Calculated properties

Compound & Symmetry & Case & Theory & Remark & Result \\
\hline
Zr2CN & P3m1 & - & N12 & - & atomic volume 12 A^3/atom \\
SnCuZr2 & P4/mmm & - & HSE12s & - & atomic volume 20 A^3/atom \\
Ni3Cu & R-3m & - & optB88-vdW & - & magnetic moment 0.4 μ_B/atom \\
CsCl-type LaIn & - & - & r²SCAN & without LO-TO splitting & highest-frequency Γ mode without LO–TO splitting 100 cm⁻¹ \\
CsRbLi2I4 & Imm2 & - & r²SCAN & - & atomic volume 42 A^3/atom \\
TiAg4Te4 & I-42m & - & BLYP & - & minimum optical phonon frequency ω_min at the Γ point (imaginary modes negative) 23.06 cm⁻¹ \\
Hg4S3Te & P-4m2 & - & PBEsol & - & bulk elastic modulus 55 GPa \\
MgAu2GeS2Se2 & C2 & - & PBEsol & - & minimum optical phonon frequency ω_min at the Γ point (imaginary modes negative) 42.27 cm⁻¹ \\
Ba2SrMnReO8 & R3m & - & HSE06 & - & atomic volume 16 A^3/atom \\
tricalcium tungstate & P21/c & +2.4% biaxial strain parallel to (100), zero out-of-plane strain & PBEsol & - & energy relative to the unstrained structure 13.09 meV per atom; mean in-plane stress (negative in compression) 6.493 GPa \\
L12 Ir3Nb & - & at a pressure of 2 GPa & PBEsol+DMFT & - & largest long-lived d-shell local moment in the paramagnetic state 0.000 μ_B; largest unscreened (instantaneous) d-shell local moment 1.690 μ_B; effective mass enhancement 1.011 \\
Cr3VB2 & Fmm2 & uniaxial [001] strain of -0.8% & vdW-DF3-opt2 & - & DOS within ~0.2 eV of E_F 0.815 states/eV per atom; energy relative to the unstrained structure 0.843 meV per atom; uniaxial stress σ (positive in tension) -3.546 GPa \\